Simulation summary

AlN (aluminum nitride), molybdenum substituting for aluminum, charge 0, spin 1/2, about Cs symmetry, nucleus: Al with 4 N at 1.87 to 1.89 Å, 3.19 Å from the atom with the most spin, mean of 2 alike / PBEsol on HSE06 geometries (remark: the ground state is unsure) / quadrupole coupling eQVzz/h of ²⁷Al: -1.92 MHz / net spin on the atom (in its Voronoi cell): 0.005 electrons